Simulation summary

Compound  Case  Theory  Remark  Bond length F-C [Å]  Height above the adsorbate-free surface's top heavy atom [Å]
hydroxylated α-cristobalite SiO2(101) (single silanols, 4.9 OH/nm²)  F atom (in CF2O; bonded to C; one of 2 alike) of reacted COF2 (turned into CHF2O2 (with OH from the slab, on Si)), adsorbed at an areal density of 0.61/nm²  r2SCAN+rVV10  other products may be lower  1.36  1.1
clean W(110) surface  F atom (bonded to C; one of 5 alike) of intact adsorbed hexafluoroacetylacetone (enol), adsorbed at an areal density of 0.88/nm²  r2SCAN+rVV10  -  1.34  3.3
clean (110) surface of RuAl  F atom (in CF; bonded to C) of reacted CF3 (split into CF (on Ru) and 2 × F (on Al and Ru)), adsorbed at an areal density of 1.00/nm²  r2SCAN+rVV10  other products may be lower  1.27  3.2